Formula  Case  Functional  Remark  Coverage-averaged reaction energy, 0 → this coverage [eV]  avg. reaction energy, initial coverage 1.3 nm⁻², final coverage as stated [eV]
initially clean NbN(100) with 2.6 nm⁻² N exchanged for O  reaction N(surface) + H2O(g) + 1/2 H2(g) → O(surface) + NH3(g), in-plane supercell area: 0.78 nm2  rev-vdW-DF2//r2SCAN+rVV10  not checked against measurements; a rebuilt layer, which a real surface needn't reach  -0.12  -0.35